compound	case	functional	remark	result
hydroxylated monoclinic HfO2(-111), with 2.3 terminal OH, 2.3 bridging OH and 2.3 H2O per nm²	N atom (in C8H25N4Sn; bonded to H, 2 C and Sn) of reacted Sn(NMe2)4 (turned into C8H25N4Sn (with H from the slab, on Hf and O)), coverage 0.76 per nm²	r²SCAN on r²SCAN+rVV10 geometries	other products may be lower	net Bader charge of the nitrogen atom in the ground state -1.19 e; Bader charge on core-ionised N, counting the hole's positive charge -1.21 e; ΔN_Bader of the adsorbate (core-hole state minus ground state, overestimates charge transfer) 0.12
reconstructed F-terminated amorphous SiO₂	one impact of a neutral 25 eV Kr atom, impinging along the normal, aimed 0.1 Å from the highest Si, with the line 0.89 Å from an F atom 0.8 Å over the top and 0.10 Å from an Si atom 0.4 Å under the top, surface at 0 K, at maximum projectile force	r²SCAN molecular dynamics	the total energy wasn't well conserved; one trajectory, not a mean; a learned potential made the glass	kinetic energy E_kin of the bombarding particle 4.67 eV